Calculated properties

Task: estimate the r2SCAN result for the Co-Co pair (Co on Cu's site) in Cu (space group Fm-3m) (108-site supercell, 4.38 Å apart, on lattice sites 4.37 Å apart, sharing 2 host neighbours, parallel moments) (remark: this method missed its lab check on indium's pairs in Cu and Ag; a lower filling of the d orbitals may be missing).
Answer: binding energy (positive if they attract) -0.005 eV

Q: What does r2SCAN give for the substitutional Cl-S pair (both on Mo sites) in molybdenum (space group Im-3m) (periodic simulation cell of 108 sites) (remark: this method missed its lab check on indium's pairs in Cu and Ag; the two sharing one site, which wasn't tried, may be lower)?
A: The binding energy (of the most stable configuration found, positive if they attract) is 0.960 eV.

Q: What does RPBE on rescaled r2SCAN geometries give for a pair of substitutional manganese (replacing ruthenium) and interstitial hydrogen atoms in elemental ruthenium (space group P6<sub>3</sub>/mmc) (periodic simulation cell of 96 sites) (remark: not checked against measurements; the functionals find different magnetic states)?
A: The binding energy (of the most stable configuration found, positive if they attract) is 0.092 eV.

Q: What does RPBE on rescaled r2SCAN geometries give for a pair of substitutional titanium (replacing aluminum) and interstitial nitrogen atoms in copper dialuminide (space group I4/mcm) (θ phase, 96-atom host supercell) (remark: not checked against measurements; may not be converged with the k-mesh)?
A: The binding energy (of the most stable configuration found, positive if they attract) is 0.093 eV.